{"compound": "Li2 Pb1 Ra1 Se4", "space_group": "I-42m", "method": "HSE", "theoretical Eg (direct) [eV]": 1.715, "hole effective mass mh* harmonically averaged over directions [mₑ]": 0.793}
{"compound": "Hf1 O8 Ti1 Zr2", "space_group": "Cmmm", "method": "r²SCAN", "theoretical Eg (direct) [eV]": 3.009}